DFT results

crystal; symmetry; theory; remark; result
Cu6GaO8; #225; r²SCAN; -; mean Cu spin magnetic moment including the spin polarization it induces 0.70 Bohr magnetons
PbCrTeO6; C2; r²SCAN; -; mean Cr spin magnetic moment including the spin polarization it induces 2 Bohr magnetons
GdCuO3; R-3c; r²SCAN; -; "mean Gd spin magnetic moment including the spin polarization it induces 6.99 Bohr magnetons; mean Cu spin magnetic moment including the spin polarization it induces 1.07 Bohr magnetons"
ScMn2Al4; #139; r²SCAN; With all its spins parallel, the crystal lies 16 meV per spin above this order in r2SCAN, which is far less than in the model. So its spins don't follow the model, and none of these values can be relied on; mean Mn spin magnetic moment including the spin polarization it induces 2.28 Bohr magnetons